Cd2HgZnS4 (space group Pmm2, orthorhombic), neutral Cd vacancy (V_Cd), 32 atoms per supercell, pure elements as reference
functional: GGA-PBEsol
formation enthalpy: 3.65 eV

AuSn2Sb (space group R3m, rhombohedral), neutral Au vacancy (V_Au), 28 atoms per supercell, pure elements as reference
functional: r²SCAN
remark: doubtful
formation enthalpy: 0.54 eV

HfTiSi (space group Pnma, orthorhombic), neutral Si vacancy (V_Si), 24 atoms per supercell, pure elements as reference
functional: DFT-LDA
remark: doubtful: it includes the strain energy of another functional's geometry
formation enthalpy: 4.06 eV

BeZnSe2 (space group Pmc21, orthorhombic), neutral Zn-on-Be antisite defect (Zn_Be), 32 atoms per supercell, pure elements as reference
functional: r²SCAN
formation enthalpy: 0.22 eV

Ag2Cu3Al8 (space group Cmmm, orthorhombic), neutral Ag-on-Cu antisite defect (Ag_Cu) (14-fold site), 26 atoms per supercell, pure elements as reference
functional: DFT-LDA
remark: doubtful: it includes the strain energy of another functional's geometry
formation enthalpy: 0.50 eV

CdSnGe2O7 (space group Imma), neutral Sn-on-Cd antisite, 44-atom cell, from the pure elements
functional: r²SCAN
formation enthalpy: 1.49 eV

KThCuS3 (space group Cmcm, orthorhombic), neutral S vacancy (V_S) (5-fold site), 36 atoms per supercell, pure elements as reference
functional: HSE
remark: doubtful: it includes the strain energy of another functional's geometry
formation enthalpy: 4.33 eV

Ti2TaW2N5 (space group P3m1, trigonal), neutral O interstitial (O_i), 40 atoms per supercell, pure elements as reference
functional: r2SCAN+D3(BJ)
formation enthalpy: 0.18 eV

Zr3Ni2Si4 (space group C2/m, monoclinic), neutral Si vacancy (V_Si) (4-fold site), 27 atoms per supercell, pure elements as reference
functional: GGA-PBEsol
formation enthalpy: 3.40 eV

Ga3Al5P5As3 (space group Cm), neutral P vacancy (site 1 of 5), 32-atom cell, from the pure elements
functional: r²SCAN
formation enthalpy: 3.82 eV

Cd5HgSe4Te2 (space group Cm), neutral Cd-on-Te antisite (next to 4 Cd), 36-atom cell, from the pure elements
functional: r²SCAN
formation enthalpy: 2.93 eV

BaRh2Si9 (space group P-1, triclinic), neutral H interstitial (H_i), 48 atoms per supercell, pure elements as reference
functional: HSE
remark: doubtful: it includes the strain energy of another functional's geometry
formation enthalpy: 0.66 eV

Hf3Co3Ga (space group Cmcm), neutral Co vacancy (9-fold site), 42-atom cell, from the pure elements
functional: HSE
remark: doubtful: it includes the strain energy of another functional's geometry
formation enthalpy: 1.47 eV

Ba2Zn3In4Sn (space group P-4m2, tetragonal), neutral Zn vacancy (V_Zn) (5-fold site), 30 atoms per supercell, pure elements as reference
functional: r²SCAN
formation enthalpy: 0.49 eV

Ti5Ta3C4 (space group R3m, rhombohedral), neutral C vacancy (V_C) (next to 2 Ta and 4 Ti), 24 atoms per supercell, pure elements as reference
functional: r2SCAN+SOC
remark: doubtful: it includes the strain energy of another functional's geometry
formation enthalpy: 2.94 eV

Pt3Ni3Ge4 (space group Amm2, orthorhombic), neutral Ni vacancy (V_Ni) (9-fold site), 30 atoms per supercell, pure elements as reference
functional: PET-OMat-S (machine-learned potential)
formation enthalpy: 0.82 eV

Ca3AuSn3Ge2 (space group P31m, trigonal), neutral Sn vacancy (V_Sn), 27 atoms per supercell, pure elements as reference
functional: GGA-PBEsol
formation enthalpy: 0.72 eV

Cr2Ru (space group Fd-3m, cubic), neutral He interstitial (He_i), 24-atom cell, Ru-rich growth conditions
functional: r2SCAN+SOC
remark: doubtful: it includes the strain energy of another functional's geometry
formation enthalpy: 5.21 eV

Sr2TiPd3As4 (space group P-4m2), neutral Pd-on-Ti antisite, 40-atom cell, from the pure elements
functional: DFT-LDA
remark: doubtful: it includes the strain energy of another functional's geometry
formation enthalpy: 0.69 eV

BaSbAsO6 (space group P312, trigonal), neutral O vacancy (V_O), 27 atoms per supercell, pure elements as reference
functional: DFT-LDA
remark: doubtful: it includes the strain energy of another functional's geometry
formation enthalpy: 3.44 eV

YSc3In2N6 (space group P-3m1), neutral H interstitial, 36-atom cell, from the pure elements
functional: GGA-PBEsol
formation enthalpy: 1.05 eV

TiMn2S6 (space group P-3m1, trigonal), neutral Ti-on-Mn antisite defect (Ti_Mn), 36 atoms per supercell, pure elements as reference
functional: r²SCAN
remark: doubtful: it includes the strain energy of another functional's geometry
formation enthalpy: -1.83 eV

scheelite-type UGeO4, neutral Ge vacancy (V_Ge), 24 atoms per supercell, pure elements as reference
functional: PET-OMat-S (machine-learned potential)
formation enthalpy: -0.12 eV

MgPd2Ga (space group Fm-3m, cubic), neutral Ga-on-Mg antisite defect (Ga_Mg), 32 atoms per supercell, pure elements as reference
functional: DFT-LDA
remark: doubtful: it includes the strain energy of another functional's geometry
formation enthalpy: 0.40 eV

ScAsS (space group P4/nmm), neutral S-on-As antisite, 48-atom cell, from the pure elements
functional: r2SCAN+D3(BJ)
remark: doubtful
formation enthalpy: -0.05 eV

NbMoO4 (space group I-4m2, tetragonal), neutral Nb-on-Mo antisite defect (Nb_Mo), 30 atoms per supercell, pure elements as reference
functional: r2SCAN+rVV10
formation enthalpy: -2.69 eV

Y2Ir3PtSi4 (space group P-4m2, tetragonal), neutral Y vacancy (V_Y), 30 atoms per supercell, pure elements as reference
functional: HSE
remark: doubtful: it includes the strain energy of another functional's geometry
formation enthalpy: 4.93 eV

SrCuBiS3 (space group Cmcm, orthorhombic), neutral Cu-on-Sr antisite defect (Cu_Sr), 36 atoms per supercell, pure elements as reference
functional: MACE-MPA-0 (machine-learned potential)
formation enthalpy: 4.90 eV

Hf3TaN4 (space group Pmm2, orthorhombic), neutral C interstitial (C_i), 32 atoms per supercell, pure elements as reference
functional: MS-B86bl
remark: doubtful: it includes the strain energy of another functional's geometry
formation enthalpy: 4.13 eV

YGe (space group C2/c, monoclinic), neutral C interstitial (C_i), 32-atom cell, Ge-rich growth conditions
functional: GGA-PBEsol
formation enthalpy: 1.87 eV

Ta2Sn3S2Se8 (space group P3m1, trigonal), neutral Se vacancy (V_Se) (site 6 of 8), 45 atoms per supercell, pure elements as reference
functional: SCAN+rVV10
remark: doubtful: it includes the strain energy of another functional's geometry
formation enthalpy: 1.38 eV

SnSi5C4Ge2 (space group Pm, monoclinic), neutral Si vacancy (V_Si) (site 3 of 5), 24 atoms per supercell, pure elements as reference
functional: r2SCAN+SOC
formation enthalpy: -1.10 eV